anatase cell of 16 TiO2 units with strontium replacing 1 of the titanium atoms and 2 H in the interstices, most stable of the configurations tested, unstressed, C2 space group, axes in the ideal anatase setting with a ≤ b; r2SCAN+rVV10 (remark: this method missed its lab check); fraction of the a-axis ionic permittivity due to the soft mode 0.15; relative weight of the soft mode in the phonon part of the permittivity (E ∥ b) 0.15
cubic yttria, Co substitutional on Y, Y site with O coordination number 6 and average bond distance 2.28 Å, supercell moment 4 μB for charge 0, 3 μB for charge -1; HSE (remark: the carrier changes its orbital on the way; a real capture probably passes through an excited state; such barriers missed their lab check, and real ones can be far lower); classical barrier to electron trapping by the defect in charge state 0, from configuration-coordinate curves 1.27 eV; nonradiative electron capture barrier in the Marcus approximation, charge state 0 before capture 1.25 eV